ZnTa2O6 in P42/mnm by DFT (r2SCAN) -> elastic constant (C11) 264 GPa, elastic constant (C12) 171 GPa, elastic constant (C13) 154 GPa, elastic constant (C33) 399 GPa, elastic constant (C44) 83.4 GPa, elastic constant (C66) 180 GPa
Hf2Al3 in P4/m by DFT (r2SCAN) -> elastic constant (C16) -4.6 GPa
Mg6PdIn in P4/mmm by DFT (r2SCAN) -> elastic constant (C11) 72.1 GPa, elastic constant (C12) 41.4 GPa, elastic constant (C13) 48.5 GPa, elastic constant (C33) 62.7 GPa, elastic constant (C44) 39.6 GPa, elastic constant (C66) 40.0 GPa
ScPd6Si4 in P-6m2 by DFT (r2SCAN) -> elastic constant (C11) 245 GPa, elastic constant (C12) 130 GPa, elastic constant (C13) 155 GPa, elastic constant (C33) 215 GPa, elastic constant (C44) 71.8 GPa
K3Gd(C2O4)3·3H2O in P-1 by r2SCAN+rVV10 -> elastic constant (C45) 0.8 GPa, elastic constant (C46) 4.0 GPa, elastic constant (C56) 4.0 GPa
SrRu2BP in I4mm by DFT (r2SCAN) -> elastic constant (C11) 247 GPa, elastic constant (C12) 77.4 GPa, elastic constant (C13) 44.7 GPa, elastic constant (C33) 109 GPa, elastic constant (C44) 32.5 GPa, elastic constant (C66) 123 GPa
palmierite-type Sr3V2O8 by DFT (r2SCAN) -> elastic constant (C11) 127 GPa, elastic constant (C12) 54.3 GPa, elastic constant (C13) 67.9 GPa, elastic constant (C33) 215 GPa, elastic constant (C44) 34.7 GPa, elastic constant (C14) -3.0 GPa
Mg5Ga4Al4 in I4/m by DFT (r2SCAN) -> elastic constant (C11) 92.1 GPa, elastic constant (C12) 40.7 GPa, elastic constant (C13) 49.7 GPa, elastic constant (C33) 98.2 GPa, elastic constant (C44) 26.7 GPa, elastic constant (C66) 22.3 GPa
Sc3Ni4Zn2 in C2/m by DFT (r2SCAN) -> elastic constant (C46) 13.1 GPa
La2MgIr3Al4 in P-4m2 by DFT (r2SCAN) (remark: elastically unstable) -> elastic constant (C11) 110 GPa, elastic constant (C12) 118 GPa, elastic constant (C13) 102 GPa, elastic constant (C33) 145 GPa, elastic constant (C44) 44.1 GPa, elastic constant (C66) 17.9 GPa
RhZnSn in P4/nmm by DFT (r2SCAN) -> elastic constant (C11) 156 GPa, elastic constant (C12) 145 GPa, elastic constant (C13) 107 GPa, elastic constant (C33) 190 GPa, elastic constant (C44) 58.4 GPa, elastic constant (C66) 103 GPa
WCo2Ir in Cmcm by DFT (r2SCAN) -> elastic constant (C44) 116 GPa, elastic constant (C55) 124 GPa, elastic constant (C66) 163 GPa